DFT results

Task: estimate the r2SCAN result for lanthanum nickel silicide (La<sub>3</sub>Ni<sub>4</sub>Si<sub>4</sub>) [No. 71] (r2SCAN structure, axes a < b < c).
Answer: Fermi velocity averaged over the Fermi surface 3.46 ×10⁵ m/s

Task: estimate the r2SCAN result for the hydrogen-hydrogen pair (H<sub>i</sub>–H<sub>i</sub>) in cuprite cuprous oxide (charge 0, C1 symmetry, atom: the defect's H nearest to Cu, with 2 Cu as neighbours) (remark: the structure may be metastable in r2SCAN; the defect has a further local mode, which wasn't calculated).
Answer: maximum eigenvalue of the atom's 3×3 on-site Hessian block (all other atoms frozen) 8.22 eV/Å², intermediate principal value of the onsite force-constant tensor Φ<sub>ii</sub> (all other atoms clamped) 5.72 eV/Å², minimum principal value of the onsite force-constant tensor Φ<sub>ii</sub> (all other atoms clamped) 2.27 eV/Å² and E<sub>ZP</sub>(H) − E<sub>ZP</sub>(D) in the harmonic approximation 63 meV

Task: estimate the LDA result for P-doped wurtzite Al<sub>0.67</sub>Sc<sub>0.33</sub>N (2.08% anion substitution) (stress-free, one quasi-random Al32Sc16PN47 cell, single domain) (remark: not checked against measurements).
Answer: stiffness coefficient C11 304 GPa, stiffness coefficient C12 158 GPa, stiffness coefficient C13 135 GPa, stiffness coefficient C33 195 GPa and stiffness coefficient C44 98 GPa

Task: estimate the PBE0-D3(BJ)//ωB97X-D3(BJ) result for dissociative electron ionisation of an isolated InFI<sub>2</sub> molecule into InFI⁺, atomic iodine and 2 outgoing electrons (remark: not checked against measurements).
Answer: thermochemical threshold at 0 K 10.60 eV

Q: What does CCSD(T)//ωB97X-D3(BJ) give for the reaction ZrF(OH)(g) + e⁻ → ZrF⁺(g) + OH⁻(g) + e⁻ (remark: not checked against measurements; a ground state's spin is unsure)?
A: The thermochemical threshold at 0 K is 10.51 eV.

Task: estimate the PBEsol (partly with r2SCAN force constants) + T-matrix and Boltzmann transport result for V_O in monoclinic hafnium oxide (fourfold O site, charge +2, no free-carrier scattering, 1e20 defects/cm³, averaged over directions) (remark: the same calculation in r2SCAN missed its lab check on dopants that give free carriers; the defect's scattering is probably a little low; the host's anharmonic force constants fit less well than usual; a lower structure may have been missed; this charge state may not be the stable one).
Answer: lattice contribution to thermal conductivity at 300 K including boundary scattering with L<sub>b</sub> = 20 nm 4.50 W/m-K, lattice contribution to thermal conductivity at 300 K including boundary scattering with L<sub>b</sub> = 100 nm 6.66 W/m-K and lattice contribution to thermal conductivity at 300 K including boundary scattering with L<sub>b</sub> = 1000 nm 9.15 W/m-K

Q: What does HSE06 on r2SCAN geometries give for a Zn atom (bonded to 4 O; 2.09 Å from the defect) at an O vacancy holding one H (charge +1; as H on metal; the missing O was bonded to 2 Ga and 2 Zn; nearest metals Ga at 1.8 Å, Zn at 2.1 Å, Ga at 2.4 Å, Zn at 2.6 Å and Ga at 3.4 Å) in amorphous Ga-Zn mixed oxide with a molar Ga-to-Zn ratio of 2:1 (remark: such values missed their lab check; a learned potential made the glass; the sign means little, as η is near 1)?
A: The QCC C_Q for Zn-67 is -30.5 MHz.

Q: What does HSE06 ΔSCF on r2SCAN+rVV10 geometries give for a surface Zn atom (bonded to 3 O, and to N of the adsorbate; 1.5 Å below the adsorbate-free surface's top heavy atom) beside intact adsorbed SiMe3(NMe2) on bare amorphous InGaZnO4 (coverage 0.86 per nm²) (remark: its lab check passed, but had no case like this; one small patch, and a learned potential made the glass)?
A: The Zn 2p3/2 BE shift from the substrate signal is 0.18 eV.

Task: estimate the HISS result for a Si dangling bond (backed by two O and one Ge) with P in place of the Si near the interface of SiO2 on Ge(001) (1.1 Å into the amorphous SiO2 from interface 2) (remark: one site in one model; not checked against measurements).
Answer: passivation reaction energy (negative if exothermic) exchanging atoms with black P and Si (Fermi level at mid-gap of Ge) 1.27 eV

Q: What does binary-encounter-Bethe (BEB) theory on Hartree-Fock orbitals with an ωB97M-V threshold give for gaseous V(O)H (name: hydridooxovanadium) (remark: not checked against measurements; Hartree-Fock's electronic state may differ from DFT's)?
A: The total electron ionization (EI) cross-section maximum is 5.65 Å² and the peak position of the electron-impact ionization cross section is 80 eV.

Q: What does RPA+rSE@PBEsol//r2SCAN+rVV10 give for NH3 adsorbed on fluorinated anatase TiO2(101), with 5.2 terminal F and 5.2 bridging F per nm² (coverage 0.86 per nm², intact) (remark: not checked against measurements)?
A: The adsorbate binding energy E<sub>b</sub> (more negative = stronger binding) is -0.77 eV.

Task: estimate the PBE0-D3(BJ)//ωB97X-D3(BJ) result for the gas-phase DEA reaction TeOCl + e⁻ → TeO + Cl⁻ (remark: not checked against measurements).
Answer: thermochemical threshold at 0 K -0.92 eV

Q: What does r2SCAN+rVV10 give for the reaction Sc(OCH3)* + 2 F* → Sc vacancy + ScF2(OCH3)(g) at a top Sc atom (originally bonded to 5 F) on 5-fold site on the ScF<sub>3</sub>(100) surface (1.62 nm² cell) (remark: not checked against measurements; the vacancy's form may be peculiar to r2SCAN+rVV10)?
A: The desorption energy of the etching product is 5.59 eV.

Task: estimate the r2SCAN ΔSCF on HSE06 geometries result for an Al atom (bonded to 4 O at 1.72 to 1.88 Å; 1.8 Å into the amorphous Al2O3 from the interface) in a stack of Al<sub>2</sub>O<sub>3</sub>-covered, arsenic-terminated In<sub>0.5</sub>Ga<sub>0.5</sub>As(001) (remark: atoms' shifts narrowly missed their lab check; one small model of the interface; the alloy is an ordered stand-in; the frozen core made Al's shifts 12% off in test molecules).
Answer: E<sub>B</sub> − ⟨E<sub>B</sub>⟩ for Al 2p (average taken inside the amorphous Al<sub>2</sub>O<sub>3</sub>) -0.60 eV

Q: What does r2SCAN give for an Cu atom inserted into amorphous ZnSnO<sub>3</sub> (mean over cells' lowest sites) (remark: not checked against measurements; a learned potential made the glass; charge or spin leaves the guest in some cells; a charge between them is left out, as it didn't stay on the guest; inside a band)?
A: The (+/-) level relative to the valence band maximum is 1.29 eV.

Task: estimate the HSE06 on r2SCAN geometries result for an O atom (bonded to 1 In, 1 Ga and 1 Zn at 1.91 to 2.08 Å) in In-Ga-Zn oxide (amorphous, 5:1:6 metal atomic ratio) (defect-free, quenched sample 2) (remark: such values missed their lab check; a learned potential made the glass).
Answer: C_Q(¹⁷O) -3.51 MHz